r2SCAN run on TiPN3 [Amm2] finished: c-axis hole mass m_h,c = 0.77 mₑ, hole eff. mass (b direction) = 0.84 mₑ, a-axis hole effective mass = 8.4 mₑ
r2SCAN+rVV10 run on Br6HgLi2Pb [No. 146] finished: basal-plane hole effective mass = 1.5 mₑ, c-axis hole mass m_h,c = 8.8 mₑ
r2SCAN run on GdK2O8RbTa2 [No. 164] finished: basal-plane hole effective mass = 6.7 mₑ, c-axis hole mass m_h,c = 6.0 mₑ
r2SCAN run on BaCuScS3 [Cmcm] finished: a-axis hole effective mass = 0.43 mₑ, c-axis hole mass m_h,c = 1.2 mₑ, hole eff. mass (b direction) = 2.4 mₑ
r2SCAN+U run on AtBaNiO6 [No. 5] finished: hole effective mass along a direction 19° from [10−1] = 3.9 mₑ, hole effective mass along a direction 14° from [101] = 7.6 mₑ, hole eff. mass (b direction) = 7.8 mₑ
r2SCAN+rVV10 run on (C6H10N2)Cl2 [No. 2] finished: hole effective mass along a direction 19° from [10−1] = 1.0 mₑ, hole effective mass along a direction 21° from [101] = 2.9 mₑ, hole effective mass m_h* at 11° from the b* axis = 11 mₑ
r2SCAN+U+rVV10 run on Cl6Cs2LiTi [No. 71] finished: c-axis hole mass m_h,c = 3.5 mₑ, a-axis hole effective mass = 3.8 mₑ, hole eff. mass (b direction) = 6.8 mₑ
r2SCAN run on Cs2In2O16Te6 [No. 2] finished: hole effective mass m_h* at 11° from the b* axis = 2.4 mₑ, m_h at 11° to [001] = 9.4 mₑ, effective mass of holes at 13° to the bc-plane normal = 12 mₑ
r2SCAN+U run on CoF6Fr2Tl [No. 71] finished: c-axis hole mass m_h,c = 0.80 mₑ, hole eff. mass (b direction) = 1.2 mₑ, a-axis hole effective mass = 1.3 mₑ
r2SCAN+rVV10 run on FNpS2Tl [No. 11] finished: hole eff. mass (b direction) = 2.1 mₑ, m_h at 2° to [001] = 3.3 mₑ, effective mass of holes at 2° to the bc-plane normal = 18 mₑ
r2SCAN+rVV10 run on Cl3Pm2 [No. 12] finished: hole eff. mass (6° from a) = 2.1 mₑ, hole eff. mass (b direction) = 2.1 mₑ, hole effective mass m_h* at 6° from the (001) normal = 11 mₑ
r2SCAN+rVV10 run on K3CeY3Se8 [R-3m] finished: basal-plane hole effective mass = 0.79 mₑ, c-axis hole mass m_h,c = 9.9 mₑ
r2SCAN+rVV10 run on AgP2Se6Tm [No. 163] finished: basal-plane hole effective mass = 1.8 mₑ, c-axis hole mass m_h,c = 1.5 mₑ
r2SCAN run on BS3Tb [No. 33] finished: c-axis hole mass m_h,c = 1.3 mₑ, a-axis hole effective mass = 3.3 mₑ, hole eff. mass (b direction) = 4.5 mₑ
r2SCAN run on Er2S4Sr [No. 62] finished: a-axis hole effective mass = 0.49 mₑ, c-axis hole mass m_h,c = 1.4 mₑ, hole eff. mass (b direction) = 2.5 mₑ
r2SCAN+rVV10 run on Cl9K2Ta3 [No. 12] finished: effective mass of holes at 13° to the bc-plane normal = 5.0 mₑ, hole eff. mass (b direction) = 5.9 mₑ, m_h at 13° to [001] = 18 mₑ
r2SCAN+rVV10 run on BeCl4InK [No. 11] finished: hole eff. mass (b direction) = 0.75 mₑ, hole effective mass m_h* at 16° from the (001) normal = 1.8 mₑ, hole eff. mass (16° from a) = 14 mₑ
r2SCAN+rVV10 run on Cu2I3Rb [No. 63] finished: c-axis hole mass m_h,c = 4.9 mₑ, hole eff. mass (b direction) = 7.3 mₑ, a-axis hole effective mass = 9.2 mₑ
r2SCAN+rVV10 run on GeNO2 [No. 6] finished: hole eff. mass (b direction) = 1.2 mₑ, a-axis hole effective mass = 5.4 mₑ
r2SCAN+U+rVV10 run on Br5K2LiMn [No. 36] finished: a-axis hole effective mass = 1.6 mₑ, c-axis hole mass m_h,c = 24 mₑ, hole eff. mass (b direction) = 33 mₑ
r2SCAN run on O5PTc [No. 15] finished: c-axis hole mass m_h,c = 0.65 mₑ, hole eff. mass (b direction) = 29 mₑ, a-axis hole effective mass = 30 mₑ
r2SCAN+U run on Co3LaO6 [No. 12] finished: hole eff. mass (7° from a) = 2.6 mₑ, hole eff. mass (b direction) = 2.9 mₑ, hole effective mass m_h* at 7° from the (001) normal = 3.5 mₑ
r2SCAN run on NaAuF5 [P-1] finished: hole effective mass m_h* at 4° from [010] = 11 mₑ
r2SCAN+rVV10 run on Ag3Br2Cl6Sb [No. 12] finished: hole eff. mass (b direction) = 1.1 mₑ, effective mass of holes at 16° to the bc-plane normal = 1.2 mₑ, m_h at 16° to [001] = 4.9 mₑ